Simulation summary

When an isolated sheet of SnZnTe2 (-1.5% biaxial strain in its plane) is calculated with PBE, the lowest optical phonon at the zone centre (negative if imaginary) is 28.56 cm⁻¹.